Simulation summary

1. orthorhombic Ba3Ge4Se in Pnma, #62: r2SCAN+rVV10 theoretical band gap Eg 1.28 eV
2. rhombohedral Sr7Nb2O12 in R32, #155: HSE theoretical band gap Eg 4.96 eV
3. Zn2Ga2S5 in C2: r²SCAN theoretical band gap Eg 2.32 eV
4. orthorhombic BaMgO2 in Cmcm, #63: HSE theoretical band gap Eg 4.68 eV